First-principles data

Li₂TiN₂ (P-3m1), uniaxially strained by +2.4% along [1-100], zero transverse strain by HSE06 hybrid DFT => calculated bandgap 1.9 eV
ZrSn3S8 (R-3m), on the lattice of ZrSn3Se8 by rVV10 (remark: doubtful: the gap is so narrow that the bands may be crossed or inverted) => calculated bandgap 0.1 eV